First-principles data

When Pb_{Al} (site 2 of 2) in InGaAl2O6 in R3 (substitution level 1/8) is calculated with PET-OMat-S (machine-learned potential), the substitution energy is 6.82 eV.

We ran DFT (PBEsol) on Ta substituting for Ti (site 2 of 2) in HfZrTi2O8 in P2 (1 in 4) and found that its substitution energy is 1.37 eV.

When Al_{Sn} (next to 1 Si and 3 Sn) in ordered Sn0.4Si0.6 in C2/m (substitution level 1/12) is calculated with DFT (r2SCAN), the substitution energy is -0.52 eV.

We ran SevenNet-l3i5 (machine-learned potential) on Cl_{Te} (site 2 of 3) in WMoSeTe3 in P-3m1 (substitution level 1/18) (remark: doubtful: it includes the strain energy of another functional's geometry) and found that its substitution energy is -0.28 eV.